First-principles data

When the reaction AlCl2* → AlCl* + Cl* (decomposition of an adsorbed fragment; the group's Cl moves to a surface Si atom that is three or more bonds from its site) at neighbouring atoms of two dimers in one row (Si-AlCl2 and Si-Cl) on otherwise clean Si(001)-(2×1) (2.36 nm² supercell) is calculated with RPBE//r2SCAN+rVV10 (remark: not checked against measurements; the surface rearranged as it relaxed), the total-energy change on reaction is -0.02 eV and the reaction energy (to the product, at the best site found) is -0.15 eV.
We ran PW6B95-D3(BJ)//ωB97X-D3(BJ) on the gas-phase protolysis Ta(N(CH3)2)5 + N2H4 → Ta(N(CH3)2)4(NH2NH) + HN(CH3)2 (remark: the same calculation in ωB97M-V missed its lab check on transition metals' reaction enthalpies) and found that its heat of reaction ΔH at 298 K is -16.5 kJ/mol.